HSE06 on r2SCAN geometries run on amorphous InGaZnO4, Ga atom (bonded to 4 O; 2.66 Å from the defect) at an O vacancy holding one H (charge -1; as H on metal; the missing O was bonded to 3 In and 1 Zn; nearest metals Zn at 1.7 Å, In at 2.0 Å, In at 2.3 Å, In at 2.3 Å and Zn at 3.0 Å) (remark: such values missed their lab check; a learned potential made the glass; it may ionize in a larger cell; metals trap two of the electrons, and in HSE06 such forms are almost never as stable as charge +1) finished: ⁷¹Ga QCC (C_Q) = -18.5 MHz